Relaxed structures from a DFT study of these cases:
- W on Zn's site with added H near the interface of amorphous HfO2 on amorphous InGaZn4O7
- W on Zn's site near the interface of amorphous HfO2 on amorphous InGaZn4O7

They can include metastable forms and reference structures, such as a clean host or a free molecule. Learned potentials proposed many of the starting structures, and made any amorphous part.

A periodic cell (Ga11Hf40In11O157WZn43, charge +2, net moment 2 μB), relaxed in r2SCAN:
263
Lattice="11 0 0 0 11 0 0 0 26.5684" pbc="T T T"
O 4.353 8.554 0.065
O 2.897 6.4 0.609
O 10.881 7.091 0.566
In 1.493 2.524 0.826
O 9.685 9.49 0.886
O 6.7 8.957 0.958
Zn 0.109 10.791 1.114
Zn 7.307 7.117 1.159
O 6.156 5.547 1.309
O 1.862 9.957 1.284
O 1.212 4.463 1.436
Zn 2.848 8.34 1.433
Zn 5.871 1.767 1.45
O 5.132 10.96 1.512
In 7.945 10.485 1.62
O 10.858 1.574 2.005
Zn 4.402 5.991 1.96
Zn 3.287 0.033 2.131
Zn 10.148 7.912 2.216
O 7.785 1.432 2.298
O 2.625 1.845 2.439
O 5.39 3.245 2.555
Zn 5.491 9.143 2.598
O 8.9 4.119 2.652
Zn 6.926 4.355 2.693
Ga 9.288 2.352 2.768
O 8.401 7.25 2.8
O 4.181 7.78 2.826
Zn 1.448 5.156 3.19
O 3.432 5.396 3.576
O 0.112 6.509 3.632
O 7.032 9.947 3.607
Zn 0.976 1.834 3.709
In 3.738 3.201 3.737
O 10.269 9.168 3.9
O 4.003 10.55 3.972
In 9.057 5.691 4.12
Zn 5.79 0.264 4.392
O 1.714 3.515 4.404
O 9.962 1.867 4.499
O 2.193 8.352 4.548
Zn 8.213 8.687 4.49
O 7.105 4.869 4.605
Ga 3.591 7.007 4.606
Zn 10.165 10.934 4.715
Ga 0.413 7.948 4.763
O 5.037 2.067 5.036
O 1.294 0.292 5.081
Ga 2.76 10.018 5.163
Zn 6.4 3.354 5.481
O 5.082 7.39 5.625
O 8.303 7.176 5.687
Zn 1.085 4.67 5.896
O 10.093 4.949 5.855
Zn 9.601 3.056 6.103
Zn 6.547 6.149 6.054
O 8.928 10.363 6.1
O 2.439 6.08 6.212
O 6.034 10.852 6.389
Ga 1.224 1.331 6.645
O 0.14 7.926 6.579
O 7.803 2.402 6.729
Zn 5.422 8.971 6.677
Zn 4.711 1.321 6.788
Ga 7.73 0.488 6.921
O 0.5 2.979 6.921
O 5.438 4.524 6.894
O 3.325 9.46 6.872
In 9.532 6.542 7.324
O 2.895 1.104 7.402
Zn 3.753 5.26 7.429
Zn 10.234 9.555 7.359
Zn 2.043 7.668 7.515
O 0.177 0.26 7.736
O 7.765 5.451 8.013
O 6.434 8.309 8.275
In 6.68 3.61 8.407
O 5.269 2.016 8.545
Ga 2.724 10.444 8.463
O 7.773 0.256 8.744
Zn 0.693 3.881 8.705
O 10.786 5.596 8.767
O 3.55 6.879 8.776
O 9.472 8.38 8.77
O 2.67 4.114 8.869
O 1.56 9.053 8.886
Zn 3.377 2.333 9.246
Zn 4.712 8.333 9.306
Ga 0.329 0.917 9.462
Zn 5.847 0.492 9.562
In 6.822 6.413 9.57
O 4.286 10.221 9.576
O 10.728 2.586 9.807
In 7.774 9.32 9.772
O 2.137 0.764 9.858
O 5.407 4.888 10.078
In 0.005 8.924 10.29
Zn 8.32 1.325 10.442
O 7.435 3.096 10.438
In 3.356 5.52 10.371
Ga 10.34 5.921 10.492
O 10.224 10.88 10.457
O 6.123 7.979 10.766
O 8.487 6.142 10.956
O 6.961 10.953 11.096
O 4.118 2.065 11.161
O 0.559 7.13 11.181
Zn 5.64 3.326 11.365
O 8.988 8.892 11.524
In 3.5 10.936 11.51
Zn 8.45 4.261 11.648
Zn 10.725 2.602 11.749
O 10.449 4.549 11.75
O 2.331 4.631 12.019
O 1.743 9.801 12.015
O 3.772 6.891 12.128
Zn 2.112 7.939 12.248
Zn 2.681 2.707 12.297
Zn 9.496 10.622 12.292
O 9.093 1.554 12.356
Ga 5.284 7.927 12.414
Zn 8.379 7.422 12.558
O 4.878 9.692 12.662
O 1.017 1.883 12.953
Zn 0.699 5.335 13.036
Zn 6.557 10.743 12.97
O 5.225 4.01 13.187
Zn 3.632 5.175 13.432
O 6.604 7.126 13.453
O 3.548 0.691 13.605
O 8.249 4.101 13.6
Zn 1.529 10.938 13.675
O 6.497 1.61 13.758
Ga 8.253 2.241 13.905
Zn 6.556 5.126 13.939
O 1.363 7.048 13.852
O 10.113 9.778 13.951
O 9.684 6.891 14.09
O 2.954 3.137 14.329
O 7.331 9.687 14.442
O 10.95 4.269 14.629
W 10.979 8.227 14.637
Zn 4.232 10.166 14.649
Hf 4.769 2.232 14.659
O 1.764 9.282 14.925
Hf 1.131 2.651 14.954
O 4.502 8.291 15.019
O 9.32 1.491 15.223
O 3.306 5.672 15.239
Hf 9.307 5.163 15.423
O 1.113 0.752 15.493
O 7.371 5.938 15.555
Hf 6.628 7.93 15.558
Hf 2.701 7.533 15.727
Hf 8.829 10.383 15.673
O 4.607 0.748 16.061
O 5.142 3.718 16.074
O 8.144 3.717 16.239
O 0.67 7.244 16.227
O 10.644 9.402 16.25
O 7.304 0.603 16.412
O 8.47 8.39 16.381
O 1.801 3.425 16.739
Hf 3.434 4.654 16.998
O 5.654 6.722 17.038
O 5.938 9.253 17.035
Hf 1.37 10.408 17.019
Hf 8.559 1.985 17.313
O 9.726 5.817 17.312
O 2.894 9.078 17.251
Hf 6.594 4.868 17.351
O 9.717 0.299 17.627
O 3.116 6.578 17.625
Hf 5.754 0.216 17.653
Hf 10.194 7.825 17.654
O 1.788 0.97 18.119
O 10.129 3.092 18.118
Hf 4.6 8.103 18.122
O 4.899 4.464 18.476
Hf 1.017 2.683 18.619
O 7.521 3.313 18.605
O 0.301 9.48 18.627
O 7.508 0.638 18.914
O 7.571 5.966 18.859
O 8.812 8.624 18.991
O 4.734 10.007 18.981
O 2.445 4.105 19.067
O 5.064 1.638 19.18
Hf 9.161 4.749 19.26
O 0.455 7.034 19.316
Hf 9.325 10.598 19.564
O 5.567 7.522 19.818
Hf 4.228 3.342 20.076
O 0.036 4.394 20.225
Hf 1.655 5.669 20.278
Hf 7.649 7.609 20.284
Hf 1.079 8.808 20.379
O 0.716 1.886 20.453
Hf 7.238 2.08 20.516
Hf 4.353 0.066 20.577
O 2.413 10.344 20.577
O 9.114 1.271 20.72
O 2.706 7.51 20.703
O 8.61 3.701 20.838
O 9.053 6.342 20.91
O 10.841 10.341 21.028
O 5.876 3.562 21.107
O 3.343 1.757 21.194
O 8.293 9.588 21.249
O 3.373 4.873 21.318
O 6.183 0.521 21.378
Hf 10.26 2.782 21.601
Hf 4.641 7.427 21.685
Hf 1.6 0.71 21.896
O 4.694 9.497 21.882
O 6.707 7.974 22.148
O 10.962 8.006 22.058
O 1.171 5.816 22.306
O 5.644 5.906 22.603
O 7.499 2.387 22.734
Hf 6.585 10.019 22.674
O 1.388 3.043 22.767
Hf 9.909 6.137 22.76
Hf 9.9 9.849 22.84
O 10.762 1.085 22.925
O 1.578 9.706 23.044
Hf 6.4 4.085 23.069
O 10.142 4.102 23.142
Hf 2.686 4.43 23.184
O 3.551 7.404 23.388
O 8.075 5.458 23.524
Hf 1.532 7.66 23.452
O 4.47 3.448 23.615
O 8.925 8.019 23.645
O 8.257 10.783 23.605
O 2.325 0.952 23.834
Hf 6.991 7.099 24.135
O 5.662 0.582 24.23
O 6.089 8.924 24.483
Hf 0.422 2.349 24.556
O 10.941 6.725 24.559
Hf 7.647 1.442 24.651
O 2.344 5.685 24.743
O 10.69 9.686 24.758
Hf 4.037 1.82 24.874
Zn 9.061 4.06 24.917
O 7.119 3.523 25.037
O 9.469 2.046 25.067
Hf 1.808 10.367 25.085
O 5.539 6.041 25.221
O 2.043 8.344 25.303
O 2.318 2.986 25.436
Hf 3.843 7.084 25.462
O 10.914 4.075 25.691
Hf 9.814 8.115 25.707
O 3.626 10.995 25.794
O 8.101 7.113 25.911
O 0.788 0.891 26.062
Hf 5.522 10.142 26.105
O 7.234 0.349 26.327
Zn 5.869 4.355 26.343
O 5.005 2.583 26.405
Hf 1.019 5.634 26.375

A periodic cell (Ga11Hf40In11O157WZn43, charge +1, net moment 1 μB), relaxed in r2SCAN:
263
Lattice="11 0 0 0 11 0 0 0 26.5684" pbc="T T T"
O 4.378 8.583 0.057
O 10.928 7.094 0.529
O 2.957 6.42 0.6
In 1.464 2.525 0.843
O 6.74 8.949 0.918
O 9.699 9.478 0.869
Zn 7.335 7.104 1.113
Zn 0.105 10.797 1.056
O 1.883 9.98 1.214
O 6.168 5.55 1.303
Zn 5.896 1.775 1.432
Zn 2.865 8.354 1.387
O 1.271 4.484 1.456
O 5.161 10.961 1.503
In 7.965 10.485 1.597
O 10.844 1.568 2.011
Zn 4.411 5.993 1.955
Zn 3.304 0.044 2.097
Zn 10.154 7.901 2.175
O 7.785 1.427 2.298
O 2.611 1.838 2.454
O 5.367 3.245 2.537
Zn 5.513 9.132 2.532
O 8.882 4.116 2.663
Zn 6.905 4.354 2.69
Ga 9.28 2.352 2.773
O 8.409 7.249 2.779
O 4.188 7.796 2.82
Zn 1.451 5.171 3.211
O 3.438 5.411 3.588
O 0.099 6.513 3.628
O 7.025 9.944 3.583
Zn 0.97 1.835 3.712
In 3.722 3.204 3.728
O 10.258 9.174 3.888
O 3.971 10.567 3.96
In 9.034 5.7 4.116
Zn 5.765 0.246 4.369
O 1.703 3.522 4.417
O 9.95 1.873 4.506
O 2.18 8.356 4.548
Zn 8.203 8.687 4.463
O 7.074 4.88 4.605
Ga 3.598 7.035 4.585
Zn 10.143 10.935 4.709
Ga 0.395 7.954 4.755
O 5.018 2.067 5.025
O 1.271 0.297 5.084
Ga 2.74 10.028 5.154
Zn 6.365 3.364 5.475
O 5.058 7.401 5.646
O 8.273 7.186 5.674
Zn 1.059 4.683 5.906
O 10.06 4.961 5.856
Zn 9.572 3.066 6.099
Zn 6.517 6.151 6.067
O 8.898 10.369 6.089
O 2.4 6.09 6.241
O 6.002 10.858 6.372
Ga 1.191 1.348 6.639
O 0.104 7.932 6.568
O 7.771 2.417 6.72
Zn 5.381 8.986 6.698
Zn 4.677 1.326 6.776
Ga 7.698 0.499 6.902
O 0.469 2.995 6.927
O 5.377 4.523 6.892
O 3.298 9.484 6.87
In 9.486 6.559 7.323
O 2.858 1.126 7.408
Zn 10.212 9.563 7.352
Zn 3.708 5.277 7.471
Zn 2.007 7.675 7.518
O 0.114 0.293 7.712
O 7.683 5.494 8.001
O 6.373 8.336 8.309
In 6.629 3.626 8.399
O 5.225 2.028 8.535
Ga 2.682 10.463 8.461
O 7.725 0.274 8.722
Zn 0.641 3.885 8.716
O 10.698 5.578 8.77
O 3.497 6.9 8.82
O 9.438 8.389 8.757
O 2.609 4.139 8.905
O 1.493 9.084 8.851
Zn 3.328 2.354 9.241
Ga 0.258 0.928 9.443
Zn 4.654 8.36 9.362
Zn 5.785 0.503 9.562
In 6.752 6.423 9.594
O 4.218 10.249 9.593
In 7.738 9.336 9.748
O 10.646 2.592 9.81
O 2.06 0.78 9.853
O 5.329 4.905 10.088
In 10.974 8.932 10.3
Zn 8.293 1.368 10.403
O 7.377 3.121 10.433
In 3.275 5.55 10.431
O 10.14 10.88 10.414
Ga 10.285 5.915 10.5
O 6.051 7.97 10.809
O 8.432 6.134 10.96
O 4.058 2.077 11.135
O 0.538 7.112 11.133
O 6.947 10.988 11.064
Zn 5.569 3.352 11.356
O 8.932 8.876 11.504
In 3.365 10.964 11.539
Zn 8.402 4.257 11.665
Zn 10.702 2.612 11.756
O 10.401 4.553 11.773
O 1.632 9.792 11.988
O 2.261 4.625 12.067
O 3.675 6.893 12.208
Zn 9.389 10.629 12.234
Zn 2.652 2.696 12.327
Zn 1.979 7.933 12.311
O 9.054 1.588 12.362
Zn 8.286 7.426 12.54
Ga 5.187 7.939 12.464
O 4.793 9.728 12.577
O 0.976 1.819 12.944
Zn 6.431 10.829 12.893
Zn 0.619 5.378 13.082
O 5.164 4 13.199
Zn 3.526 5.121 13.548
O 6.539 7.085 13.452
O 3.629 0.782 13.603
O 8.205 4.131 13.62
Zn 1.087 10.836 13.66
O 6.529 1.629 13.821
Ga 8.276 2.281 13.948
O 1.241 7.078 13.913
O 10.155 9.932 13.885
Zn 6.494 5.106 13.964
O 9.64 6.849 14.09
O 2.912 3.166 14.326
O 7.164 9.666 14.308
Zn 4.264 10.243 14.604
Hf 4.763 2.246 14.666
O 10.899 4.265 14.666
Hf 1.093 2.635 14.936
W 10.71 8.184 14.891
O 4.469 8.335 14.853
O 1.583 9.325 14.931
O 9.376 1.537 15.26
O 3.159 5.699 15.37
Hf 8.708 10.35 15.379
Hf 9.251 5.157 15.459
Hf 2.632 7.626 15.537
Hf 6.51 7.874 15.548
O 1.121 0.775 15.553
O 7.283 5.914 15.613
O 4.768 0.709 16.061
O 5.073 3.736 16.071
O 8.505 8.362 16.059
O 8.122 3.687 16.266
O 0.774 7.397 16.402
O 10.46 9.619 16.356
O 7.498 0.5 16.498
O 1.768 3.328 16.74
O 5.378 6.641 16.967
O 5.949 9.136 17.05
Hf 1.37 10.351 17.004
Hf 3.35 4.619 17.105
O 2.906 8.925 17.176
O 9.688 5.873 17.291
Hf 8.709 2.013 17.381
Hf 6.548 4.802 17.379
Hf 10.159 7.853 17.608
Hf 5.847 0.135 17.666
O 2.098 0.797 18.095
O 10.289 0.855 18.051
O 10.169 3.365 18.21
O 2.98 6.313 18.174
Hf 4.487 7.983 18.2
Hf 0.96 2.348 18.48
O 4.88 4.335 18.487
O 7.543 3.3 18.619
O 0.304 9.498 18.657
O 7.526 5.993 18.768
O 8.734 8.78 18.846
O 7.669 0.649 18.881
O 4.74 9.943 18.945
O 2.344 3.865 19.098
O 5.162 1.557 19.181
Hf 9.15 4.84 19.294
O 0.434 7.063 19.331
Hf 9.453 10.642 19.592
O 5.603 7.513 19.819
Hf 1.806 5.713 20.038
Hf 4.201 3.258 20.078
Hf 7.656 7.752 20.236
Hf 1.1 8.79 20.392
O 0.788 1.961 20.45
Hf 7.259 2.069 20.514
Hf 4.391 0.008 20.554
O 10.932 4.685 20.574
O 2.794 7.572 20.597
O 2.443 10.332 20.573
O 9.141 1.289 20.775
O 9.002 6.451 20.821
O 8.599 3.745 20.878
O 5.872 3.518 21.094
O 10.916 10.38 21.067
O 3.409 1.69 21.22
O 3.485 4.943 21.174
O 8.396 9.596 21.229
O 6.244 0.467 21.338
Hf 10.294 2.793 21.563
Hf 4.685 7.448 21.684
Hf 1.655 0.699 21.901
O 4.715 9.503 21.911
O 10.955 8.007 22.049
O 6.743 8.028 22.113
O 1.352 5.923 22.256
Hf 10.145 5.936 22.449
O 5.711 5.937 22.598
O 7.506 2.377 22.726
Hf 6.62 10.052 22.73
O 1.61 3.151 22.831
O 10.853 1.171 22.909
Hf 9.917 9.882 22.87
Hf 6.497 4.115 23.005
O 1.628 9.72 23.042
Hf 2.84 4.595 23.09
O 10.283 3.994 23.194
O 8.241 5.516 23.379
O 3.549 7.342 23.352
Hf 1.518 7.687 23.466
O 4.564 3.504 23.615
O 8.303 10.894 23.562
O 8.849 8.269 23.743
O 2.355 0.968 23.84
Hf 7.105 7.1 24.08
O 5.709 0.55 24.206
O 10.909 6.709 24.441
Hf 0.51 2.423 24.521
O 6.077 8.887 24.477
Hf 7.698 1.512 24.662
O 2.397 5.673 24.768
O 10.764 9.696 24.765
Hf 4.067 1.877 24.852
Zn 9.147 4.146 24.905
O 9.523 2.084 25.045
O 7.222 3.627 24.982
Hf 1.854 10.393 25.11
O 5.6 6.08 25.203
O 2.086 8.349 25.303
Hf 3.901 7.107 25.433
O 2.395 2.937 25.548
Hf 9.837 8.101 25.644
O 10.977 4.085 25.732
O 3.679 0.042 25.788
O 8.165 7.021 25.889
O 0.794 0.904 26.049
Hf 5.558 10.16 26.063
O 7.278 0.353 26.308
O 5.169 2.579 26.334
Zn 5.934 4.4 26.286
Hf 1.084 5.639 26.384

A periodic cell (Ga11Hf40In11O157WZn43, charge +2, net moment 2 μB), relaxed in r2SCAN:
263
Lattice="11 0 0 0 11 0 0 0 26.5684" pbc="T T T"
O 4.356 8.567 0.058
O 2.905 6.412 0.608
O 10.881 7.096 0.564
In 1.475 2.536 0.831
O 6.705 8.968 0.943
O 9.679 9.495 0.884
Zn 7.306 7.126 1.146
Zn 0.101 10.797 1.101
O 6.153 5.56 1.303
O 1.86 9.97 1.267
Zn 5.875 1.775 1.434
O 1.224 4.478 1.447
Zn 2.845 8.35 1.415
O 5.131 10.967 1.512
In 7.943 10.496 1.613
O 10.847 1.578 2.006
Zn 4.397 5.998 1.954
Zn 3.283 0.043 2.12
Zn 10.141 7.918 2.208
O 7.777 1.437 2.31
O 2.616 1.851 2.438
O 5.382 3.252 2.541
O 8.892 4.125 2.649
Zn 5.49 9.149 2.577
Zn 6.917 4.363 2.682
Ga 9.281 2.36 2.769
O 8.395 7.257 2.794
O 4.178 7.792 2.819
Zn 1.446 5.166 3.199
O 3.431 5.405 3.576
O 0.102 6.512 3.632
O 7.023 9.95 3.599
Zn 0.972 1.842 3.705
In 3.731 3.209 3.724
O 10.264 9.172 3.894
O 3.989 10.562 3.967
In 9.048 5.697 4.115
Zn 5.779 0.27 4.374
O 1.712 3.52 4.41
O 9.957 1.875 4.499
O 2.185 8.357 4.54
Zn 8.204 8.69 4.479
O 7.093 4.88 4.596
Ga 3.59 7.022 4.59
Zn 10.158 10.94 4.701
Ga 0.405 7.953 4.758
O 5.03 2.075 5.023
O 1.284 0.298 5.072
Ga 2.748 10.023 5.154
Zn 6.388 3.365 5.467
O 5.07 7.4 5.623
O 8.293 7.182 5.682
Zn 1.076 4.675 5.898
O 10.082 4.955 5.854
Zn 6.535 6.159 6.044
Zn 9.591 3.062 6.097
O 8.916 10.37 6.083
O 2.424 6.085 6.215
O 6.019 10.861 6.376
Ga 1.214 1.339 6.633
O 0.129 7.931 6.573
O 7.79 2.412 6.715
Zn 5.408 8.983 6.669
Zn 4.695 1.331 6.771
Ga 7.718 0.497 6.898
O 0.486 2.982 6.922
O 5.426 4.535 6.886
O 3.308 9.466 6.865
In 9.521 6.546 7.319
Zn 10.217 9.559 7.342
O 2.883 1.112 7.395
Zn 3.741 5.267 7.428
Zn 2.031 7.669 7.509
O 0.174 0.256 7.72
O 7.754 5.458 8.015
O 6.417 8.317 8.267
In 6.669 3.617 8.392
O 5.253 2.029 8.531
Ga 2.707 10.447 8.451
O 7.767 0.263 8.719
Zn 0.674 3.882 8.706
O 10.774 5.602 8.77
O 3.537 6.881 8.775
O 9.459 8.382 8.753
O 2.651 4.116 8.873
O 1.553 9.049 8.888
Zn 3.362 2.335 9.236
Zn 4.696 8.338 9.3
Ga 0.313 0.918 9.443
Zn 5.83 0.492 9.523
In 6.808 6.412 9.574
O 4.269 10.228 9.563
In 7.757 9.324 9.746
O 2.118 0.766 9.849
O 10.693 2.58 9.795
O 5.386 4.892 10.077
In 10.986 8.912 10.275
Zn 8.314 1.344 10.411
O 7.42 3.104 10.426
In 3.335 5.527 10.373
O 10.208 10.872 10.426
Ga 10.325 5.917 10.495
O 6.103 7.98 10.76
O 8.474 6.14 10.96
O 6.951 10.977 11.056
O 4.101 2.056 11.157
O 0.537 7.131 11.195
Zn 5.621 3.328 11.346
O 8.956 8.891 11.502
In 3.47 10.937 11.5
Zn 8.438 4.256 11.645
Zn 10.715 2.597 11.739
O 10.438 4.542 11.748
O 2.304 4.641 12.022
O 1.732 9.803 12.034
O 3.75 6.887 12.136
Zn 9.472 10.631 12.239
Zn 2.667 2.72 12.281
Zn 2.095 7.939 12.261
O 9.081 1.557 12.361
Ga 5.264 7.924 12.407
Zn 8.363 7.425 12.559
O 4.848 9.693 12.631
O 1.013 1.862 12.928
Zn 6.489 10.799 12.898
Zn 0.667 5.354 13.045
O 5.205 3.989 13.18
Zn 3.607 5.162 13.445
O 6.576 7.096 13.442
O 3.562 0.684 13.633
O 8.243 4.104 13.595
Zn 1.546 10.941 13.694
O 6.524 1.607 13.801
Ga 8.279 2.255 13.935
Zn 6.54 5.1 13.926
O 1.33 7.071 13.88
O 10.1 9.761 13.883
O 9.675 6.905 14.099
O 2.94 3.133 14.306
O 7.23 9.652 14.324
O 10.932 4.286 14.636
Hf 4.766 2.24 14.655
W 10.957 8.261 14.662
Zn 4.272 10.167 14.653
Hf 1.109 2.651 14.922
O 4.452 8.278 14.985
O 1.712 9.302 14.965
O 9.358 1.482 15.25
O 3.243 5.654 15.251
Hf 9.283 5.176 15.435
O 1.132 0.771 15.512
Hf 8.698 10.311 15.478
O 7.32 5.904 15.56
Hf 6.545 7.867 15.551
Hf 2.67 7.521 15.746
O 4.739 0.742 16.056
O 5.106 3.718 16.072
O 8.141 3.697 16.231
O 0.638 7.346 16.273
O 8.396 8.4 16.285
O 10.52 9.524 16.278
O 7.471 0.5 16.504
O 1.774 3.355 16.718
Hf 3.378 4.617 17.009
O 5.59 6.704 17.03
O 5.901 9.231 17.008
Hf 1.363 10.413 17.032
O 9.661 5.915 17.276
O 2.882 9.056 17.258
Hf 8.689 2.027 17.351
Hf 6.573 4.844 17.371
O 3.061 6.541 17.642
Hf 5.817 0.201 17.673
Hf 10.13 7.883 17.658
O 10.228 0.819 18.026
O 2.036 0.896 18.109
O 10.144 3.364 18.11
Hf 4.568 8.095 18.134
Hf 0.941 2.466 18.525
O 4.852 4.443 18.471
O 7.531 3.325 18.597
O 0.287 9.492 18.64
O 7.545 6.004 18.84
O 7.633 0.678 18.895
O 8.761 8.761 18.938
O 4.77 10.005 18.975
O 2.338 4 19.059
O 5.128 1.622 19.185
Hf 9.157 4.823 19.293
O 0.413 7.036 19.303
Hf 9.417 10.69 19.611
O 5.565 7.545 19.815
Hf 4.179 3.315 20.062
Hf 1.632 5.64 20.236
Hf 7.638 7.7 20.268
O 0.717 1.932 20.449
O 10.956 4.511 20.408
Hf 1.09 8.792 20.376
Hf 7.232 2.103 20.515
Hf 4.357 0.059 20.57
O 2.721 7.505 20.638
O 2.42 10.332 20.583
O 9.104 1.297 20.816
O 8.579 3.736 20.851
O 9.016 6.431 20.898
O 5.837 3.556 21.096
O 10.89 10.37 21.06
O 3.345 1.74 21.193
O 3.355 4.862 21.267
O 8.344 9.607 21.276
O 6.203 0.509 21.352
Hf 10.258 2.833 21.616
Hf 4.631 7.455 21.676
Hf 1.599 0.714 21.899
O 4.689 9.518 21.895
O 6.704 8.01 22.133
O 10.972 8.024 22.053
O 1.215 5.859 22.308
O 5.621 5.931 22.583
O 7.462 2.4 22.737
Hf 9.919 6.142 22.723
Hf 6.59 10.048 22.689
O 1.405 3.077 22.782
O 10.781 1.11 22.936
Hf 9.898 9.87 22.852
Hf 6.393 4.11 23.044
O 1.598 9.719 23.064
O 10.147 4.116 23.185
Hf 2.694 4.476 23.157
O 3.537 7.414 23.379
O 8.072 5.486 23.464
Hf 1.521 7.678 23.469
O 4.469 3.473 23.614
O 8.93 8.036 23.644
O 8.26 10.805 23.625
O 2.324 0.969 23.837
Hf 7 7.112 24.116
O 5.664 0.582 24.219
O 10.93 6.721 24.55
O 6.09 8.931 24.482
Hf 0.432 2.364 24.558
Hf 7.641 1.476 24.655
O 2.35 5.689 24.753
O 10.696 9.684 24.765
Hf 4.032 1.844 24.866
Zn 9.072 4.078 24.935
O 7.139 3.569 25.025
O 9.469 2.058 25.064
Hf 1.815 10.379 25.097
O 5.544 6.056 25.203
O 2.041 8.349 25.321
O 2.326 2.979 25.468
Hf 3.847 7.095 25.454
O 10.921 4.075 25.721
Hf 9.812 8.113 25.699
O 3.632 0.016 25.794
O 8.101 7.105 25.899
O 0.78 0.896 26.061
Hf 5.523 10.157 26.094
O 7.223 0.38 26.334
Zn 5.878 4.376 26.327
O 5.04 2.592 26.381
Hf 1.027 5.641 26.38
